formula & method & result \\
\hline
Hg0.4375Zn0.5625S/Zn0.5Cd0.125Mg0.375S0.875Te0.125 on GaAs(001) & HSE06+SOC & barrier height for electrons going from Hg$_{0.4375}$Zn$_{0.5625}$S to Zn$_{0.5}$Cd$_{0.125}$Mg$_{0.375}$S$_{0.875}$Te$_{0.125}$ 1.04 eV; barrier height for holes going from Hg$_{0.4375}$Zn$_{0.5625}$S to Zn$_{0.5}$Cd$_{0.125}$Mg$_{0.375}$S$_{0.875}$Te$_{0.125}$ 0.0280 eV; computed bandgap of Hg$_{0.4375}$Zn$_{0.5625}$S 1.71 eV; computed bandgap of Zn$_{0.5}$Cd$_{0.125}$Mg$_{0.375}$S$_{0.875}$Te$_{0.125}$ 2.78 eV \\
In0.25Al0.625Ga0.125As0.25P0.75/In0.3125Ga0.6875As on In0.5625Al0.4375P(001) & HSE06+SOC & barrier height for electrons going from In$_{0.25}$Al$_{0.625}$Ga$_{0.125}$As$_{0.25}$P$_{0.75}$ to In$_{0.3125}$Ga$_{0.6875}$As -0.387 eV; barrier height for holes going from In$_{0.25}$Al$_{0.625}$Ga$_{0.125}$As$_{0.25}$P$_{0.75}$ to In$_{0.3125}$Ga$_{0.6875}$As -0.693 eV; computed bandgap of In$_{0.25}$Al$_{0.625}$Ga$_{0.125}$As$_{0.25}$P$_{0.75}$ 1.93 eV; computed bandgap of In$_{0.3125}$Ga$_{0.6875}$As 0.849 eV \\